Simulation summary

Task: estimate the SevenNet-l3i5 (machine-learned potential) result for strontium ruthenium tin oxide (Sr2RuSnO6) in I4/m, #87 (remark: not the ground state).
Answer: formation enthalpy -1.95 eV atom⁻¹

Task: estimate the PET-MAD-S 1.6+D3(BJ) (machine-learned potential) result for Cs2FI in P4/mbm, #127.
Answer: formation enthalpy -2.38 eV atom⁻¹

Task: estimate the DFT-PBEsol result for LiPbOI in C2/m, #12 (remark: doubtful: it includes the strain energy of another functional's geometry).
Answer: formation enthalpy -1.30 eV atom⁻¹

Task: estimate the DFT-PBE result for magnesium zinc telluride (MgZnTe2) in Pmn21, #31.
Answer: formation enthalpy -0.66 eV atom⁻¹

Task: estimate the PET-OMAD-S+D3(BJ) (machine-learned potential) result for In4AsSb3 in P-43m, #215.
Answer: formation enthalpy -0.01 eV atom⁻¹

Task: estimate the DFT (r2SCAN) result for a nanosheet of Al3Ga5Te2Se2S4.
Answer: formation enthalpy -0.71 eV atom⁻¹

Task: estimate the PET-MAD-S 1.6 (machine-learned potential) result for Si4GeC2Sn in P3m1, #156.
Answer: formation enthalpy 0.37 eV atom⁻¹

Q: What does PET-OMat-S+D3(BJ) (machine-learned potential) give for GeHf5N8 in Pm, #6?
A: The formation enthalpy is -1.38 eV atom⁻¹.

Q: What does DFT-PBEsol give for rubidium sodium lithium oxide (RbNaLi2O2) in Pmn21, #31?
A: The formation enthalpy is -1.43 eV atom⁻¹.

Q: What does PBEsol+D3 give for Sn2GeSiO8 in P-1, #2?
A: The formation enthalpy is -1.93 eV atom⁻¹.

Q: What does SevenNet-l3i5 (machine-learned potential) give for tetragonal BaFe2As2 in I4/mmm, #139?
A: The formation enthalpy is -0.59 eV atom⁻¹.

Q: What does PET-OMAD-S (machine-learned potential) give for intermetallic NbW4 in I4/mmm, #139?
A: The formation enthalpy is -0.03 eV atom⁻¹.